AgAlMg₂Te₄ in I4̄2m was studied in HSEsol, where its formation energy equals -0.74 eV atom⁻¹.